Calculated properties

According to scalar-relativistic r2SCAN, an isolated pair of neutral Re and Ir atoms (lowest electronic state found) has a highest occupied orbital energy (1.6 Å apart) of -3.73 eV, a highest occupied orbital energy (1.8 Å apart) of -3.93 eV and a highest occupied orbital energy (2 Å apart) of -4.25 eV.